Cd3AlGa2Sb3Te3 (#8)
functional: PBEsol
shear modulus (Hill average): 21.29 GPa
Young's modulus (Hill average): 55.36 GPa
highest zone-centre vibration of the computed cell: 292.1 cm⁻¹
energy of mixing from CdAlSbTe and CdGaSbTe in the R3m structure: 1.066 meV/atom
Poisson's ratio (Hill average): 0.300
longitudinal speed of sound in a polycrystal: 3.666 km/s

ZnH4O2BrCl (#8)
functional: PBEsol
remark: without LO-TO splitting
highest zone-center phonon frequency: 3460 cm⁻¹

Ca4TeSeF4 (#65)
functional: LDA
hole mass (harmonic mean over directions): 0.579 m_e
energy of mixing from Ca2TeF2 and Ca2SeF2 in the I4/mmm structure: 9.053 meV/atom

Cd3PBrI2 (Pm), -1.5% uniaxial strain along [010]
functional: PBEsol
remark: without LO-TO splitting
highest zone-center phonon frequency: 349 cm⁻¹

ordered Li0.5Na0.5AgSe (#164)
functional: MS-PBEl
formation energy: -0.58 eV per atom

VTa3Nb2C6 (P3m1)
functional: PBEsol
elastic constant C33: 564.4 GPa
elastic constant C44: 258.4 GPa
Poisson's ratio (Hill average): 0.226
longitudinal speed of sound in a polycrystal: 7.501 km/s
transverse speed of sound in a polycrystal: 4.462 km/s
elastic Debye temperature: 669.2 K

Re2CoSn3 (#65), on the lattice of Mn2CoSn3
functional: WC
remark: doubtful: the result may owe much to the strain of another method's geometry
density of states within about 0.2 eV of the Fermi level: 1.034 states/eV per atom
spin polarisation near the Fermi level: -38.78 %
largest spin moment on one atom: 0.822 μB

InAl3Ga3P4Sb3 (#8), -3% biaxial strain in the (001) plane
functional: HSE06
lattice constant a: 13.28 Å
lattice constant b: 3.977 Å
lattice constant c: 12.57 Å
density: 4.499 g/cm³
mean distance to the nearest neighbour: 2.421 Å
shortest distance from Ga to its first shell of neighbours: 2.341 Å

Mo4WRu (#123), on the lattice of Ta4WRu
functional: rev-vdW-DF2
density of states within about 0.2 eV of the Fermi level: 1.059 states/eV per atom

LiRuAs2O6 (R3)
functional: HISS
remark: not the ground state; doubtful
volume: 13.3 Å³ per atom

ordered GaTe0.75Se0.25 (#6), +4.5% shear strain between [100] and [010]
functional: LDA
lowest optical phonon at the zone centre (negative if imaginary): 46.99 cm⁻¹

Ta2PtCu3 (#166)
functional: LDA
density of states within about 0.2 eV of the Fermi level: 1.111 states/eV per atom

NaLa2AgTe4 (#10)
functional: HSE06
lowest optical phonon at the zone centre (negative if imaginary): -31.07 cm⁻¹

HgIn4Sb4Se (#160)
functional: GAM
volume: 37.6 Å³ per atom

Y2GeC (#166)
functional: LDA
formation energy: -0.51 eV per atom

ordered Ir3Si0.5Ge0.5 (#121), +2.25% uniaxial strain along [001]
functional: r²SCAN
computed band gap: 0.00 eV